Computed values

compound  space group  system  functional  average distance from each atom to its closest neighbor [Å]  z_max − z_min of the atomic positions [Å]  mean layer spacing [Å]
TlBr  Cmcm  sheet, 2 layers  r2SCAN+rVV10  3.087  9.639  6.167